DFT results

compound, symmetry, theory, mixing energy relative to TaNbAs2P2 and TaNbAs2Sb2 in the Cm structure [meV per atom]
TaNbAs2SbP, "Cm, no. 8", PBEsol, 29.87